First-principles data

Formula & Space group & System & Functional & Remark & Result \\
\hline
monoclinic hafnium(IV) oxide & P2$_1$/c & vacancy–calcium defect pair ($\mathrm{V_{O}}$–$\mathrm{Ca_{Hf}}$), on the O site with 3 Hf neighbours at a mean 2.08 Å, net spin 1 μB at charge +1 and 0 μB at charge 0 & DD-r2SCAN & one charge is never the lowest (negative U); from an extrapolated curve; such values missed their lab check & reorganisation energy λ for q = +1, starting at the q = 0 equilibrium geometry 1.26 eV; Huang–Rhys factor on the q = +1 potential energy surface, starting from the q = 0 structure 37 \\
α-Al2O3 & R-3c & W on Al's site, net spin 2 μB at charge +1 and 3 μB at charge 0 & HSE & a lower state was found; such values missed their lab check & reorganisation energy λ for q = +1, starting at the q = 0 equilibrium geometry 1.10 eV; Huang–Rhys factor on the q = +1 potential energy surface, starting from the q = 0 structure 12; effective phonon energy ħΩ in charge state +1, along the +1/0 configuration coordinate 84 meV; reorganisation energy λ for q = 0, starting at the q = +1 equilibrium geometry 1.11 eV; Huang–Rhys factor on the q = 0 potential energy surface, starting from the q = +1 structure 12; effective phonon energy ħΩ in charge state 0, along the +1/0 configuration coordinate 83 meV \\
4H-SiC & P63mc & C on Si's site next to F on C's site, on the hexagonal site of Si and the quasi-cubic site of C, net spin 1 μB at charge 0 and 0 μB at charge -1 & HISS & such values missed their lab check & reorganisation energy λ for q = 0, starting at the q = -1 equilibrium geometry 0.80 eV; Huang–Rhys factor on the q = 0 potential energy surface, starting from the q = -1 structure 12; effective phonon energy ħΩ in charge state 0, along the 0/-1 configuration coordinate 62 meV; reorganisation energy λ for q = -1, starting at the q = 0 equilibrium geometry 0.46 eV; Huang–Rhys factor on the q = -1 potential energy surface, starting from the q = 0 structure 7.9; effective phonon energy ħΩ in charge state -1, along the 0/-1 configuration coordinate 52 meV \\
alpha-quartz silicon(IV) oxide & - & hydrogen–sulfur defect pair ($\mathrm{H_{i}}$–$\mathrm{S_{O}}$), net spin 1 μB at charge +2 and 0 μB at charge +1, in a metastable form at charge +1 & HSE & the same atoms are lower as another defect; the pair isn't bound at some charges; such values missed their lab check & reorganisation energy λ for q = +2, starting at the q = +1 equilibrium geometry 1.07 eV; Huang–Rhys factor on the q = +2 potential energy surface, starting from the q = +1 structure 28; effective phonon energy ħΩ in charge state +2, along the +2/+1 configuration coordinate 29 meV; reorganisation energy λ for q = +1, starting at the q = +2 equilibrium geometry 1.18 eV; Huang–Rhys factor on the q = +1 potential energy surface, starting from the q = +2 structure 31; effective phonon energy ħΩ in charge state +1, along the +2/+1 configuration coordinate 30 meV \\